DFT results

We ran MACE-MPA-0 (machine-learned potential) on Al3As2Sb [Imm2] (+1% uniaxial strain along [010]) and found that its lowest zone-centre optic mode frequency (negative when imaginary) is 79.11 1/cm.